* ordered AlAs0.5Sb0.5 (space group Pmm2): HSEsol calculated smallest direct gap 1.516 eV
* K5AuAs2 (space group P63/mmc): HSE06@PBE calculated smallest direct gap 1.065 eV